Relaxed structures from a DFT study of a free-standing 0.8 nm thick (100) film of CuAl2 (I4/mcm); 8 atomic layers, both faces Al-terminated and cut 1.09 Å above the next Al layer, with 3.5 H atoms/nm² adsorbed in an ordered layer on the top face

They can include metastable forms, forms that only their symmetry keeps from distorting, and reference structures, such as a clean host or a free molecule. Many lattices were held, and may come from another functional.

A film (12 Al, 4 Cu and 1 H atoms), relaxed in PBEsol:
17
Lattice="4.7938 0 0 0 5.995 0 0 0 22.1" pbc="T T F"
Al 4.79 1.956 7.668
Al 2.393 3.795 7.697
Al 2.393 0.873 8.442
Al 4.79 4.917 8.359
Cu 1.185 2.911 9.755
Cu 3.601 2.912 9.755
Al 4.79 0.777 10.343
Al 2.393 5.002 10.442
Al 2.392 2.05 11.735
Al 4.79 3.807 11.817
Cu 1.197 5.948 12.446
Cu 3.588 5.948 12.447
H 4.789 1.189 12.591
Al 2.393 3.975 13.725
Al 4.789 2.329 14.304
Al 2.392 1.01 14.477
Al 4.791 5.176 14.583

A film (12 Al, 4 Cu and 1 H atoms), relaxed in PBEsol:
17
Lattice="4.7938 0 0 0 5.995 0 0 0 22.1" pbc="T T F"
Al 4.788 2.072 7.56
Al 2.393 3.904 7.552
Al 2.395 0.945 8.437
Al 4.79 5.033 8.451
Cu 1.195 2.996 9.606
Cu 3.588 2.997 9.609
Al 4.79 0.948 10.422
Al 2.394 5.047 10.459
Al 2.393 2.068 11.594
Al 4.791 3.999 11.581
Cu 1.186 0.046 12.496
Cu 3.598 0.047 12.498
Al 2.393 3.992 13.49
Al 4.789 2.173 13.572
Al 2.393 1.302 14.337
Al 4.789 4.985 14.456
H 4.791 5.525 15.978

A film (12 Al, 4 Cu and 1 H atoms), relaxed in PBEsol:
17
Lattice="4.7938 0 0 0 5.995 0 0 0 22.1" pbc="T T F"
Al 4.76 1.963 7.595
Al 2.35 3.976 7.597
Al 2.366 0.895 8.361
Al 4.753 4.976 8.365
Cu 1.165 2.93 9.606
Cu 3.557 2.934 9.601
Al 4.77 0.863 10.361
Al 2.36 4.997 10.351
Al 2.354 2.018 11.603
Al 4.767 3.898 11.584
Cu 1.173 5.917 12.367
Cu 3.545 5.937 12.354
Al 4.739 1.966 13.477
Al 2.419 3.895 13.644
Al 2.356 1.093 14.318
Al 4.728 5.095 14.37
H 1.3 4.22 15.033

A film (12 Al, 4 Cu and 1 H atoms), relaxed in PBEsol:
17
Lattice="4.7938 0 0 0 5.995 0 0 0 22.1" pbc="T T F"
Al 0.004 1.98 7.661
Al 2.37 4.013 7.658
Al 2.393 0.991 8.431
Al 4.766 5.076 8.438
Cu 1.178 3.042 9.667
Cu 3.581 3.037 9.652
Al 4.778 0.982 10.42
Al 2.369 5.105 10.43
Al 2.369 2.077 11.636
Al 4.779 3.968 11.651
Cu 3.593 0.043 12.426
Cu 1.171 0.063 12.429
Al 2.4 4.016 13.533
Al 4.72 2.097 13.686
Al 2.401 0.971 14.397
Al 4.789 4.877 14.367
H 1.006 1.746 15.105

A film (12 Al, 4 Cu and 1 H atoms), relaxed in PBEsol:
17
Lattice="4.7938 0 0 0 5.995 0 0 0 22.1" pbc="T T F"
Al 4.785 2.04 7.518
Al 2.394 3.982 7.518
Al 2.398 0.964 8.372
Al 4.78 5.058 8.372
Cu 1.192 3.011 9.532
Cu 3.589 3.011 9.553
Al 4.774 0.96 10.371
Al 2.404 5.063 10.371
Al 2.4 2.045 11.528
Al 4.779 3.977 11.528
Cu 1.192 0.013 12.353
Cu 3.589 0.013 12.497
Al 4.731 2.127 13.498
Al 2.447 3.895 13.498
Al 2.265 1.043 14.4
Al 0.12 4.979 14.4
H 1.192 0.013 15.491

A film (12 Al, 4 Cu and 1 H atoms), relaxed in r2SCAN:
17
Lattice="4.7938 0 0 0 5.995 0 0 0 22.1" pbc="T T F"
Al 4.772 2.047 7.524
Al 2.407 3.975 7.524
Al 2.394 0.963 8.368
Al 4.784 5.059 8.368
Cu 1.192 3.011 9.518
Cu 3.589 3.011 9.567
Al 4.772 0.962 10.371
Al 2.407 5.06 10.371
Al 2.396 2.04 11.527
Al 4.783 3.982 11.527
Cu 1.192 0.013 12.351
Cu 3.589 0.013 12.507
Al 4.727 2.14 13.492
Al 2.452 3.882 13.492
Al 2.253 1.034 14.399
Al 0.132 4.988 14.399
H 1.192 0.013 15.495

A film (12 Al, 4 Cu and 1 H atoms), relaxed in PBEsol:
17
Lattice="4.7938 0 0 0 5.995 0 0 0 22.1" pbc="T T F"
Al 4.79 1.986 7.597
Al 2.393 3.848 7.594
Al 2.393 0.866 8.471
Al 4.79 4.959 8.486
Cu 1.195 2.916 9.636
Cu 3.59 2.916 9.636
Al 4.79 0.869 10.461
Al 2.393 4.967 10.489
Al 2.393 1.973 11.616
Al 4.79 3.92 11.605
Cu 1.188 5.955 12.53
Cu 3.598 5.955 12.53
Al 2.393 3.901 13.493
Al 4.79 2.074 13.586
Al 2.393 1.23 14.361
Al 4.79 4.872 14.468
H 4.79 5.363 16.005

A film (12 Al, 4 Cu and 1 H atoms), relaxed in r2SCAN:
17
Lattice="4.7938 0 0 0 5.995 0 0 0 22.1" pbc="T T F"
Al 4.79 1.916 7.647
Al 2.393 3.945 7.66
Al 2.393 0.87 8.486
Al 4.79 4.982 8.496
Cu 1.195 2.929 9.634
Cu 3.591 2.929 9.634
Al 4.79 0.878 10.482
Al 2.393 4.989 10.506
Al 2.393 1.948 11.585
Al 4.79 3.98 11.58
Cu 1.188 5.978 12.577
Cu 3.598 5.978 12.577
Al 2.393 3.909 13.396
Al 4.79 2.08 13.532
Al 2.393 1.344 14.338
Al 4.79 4.773 14.441
H 4.79 5.142 15.992
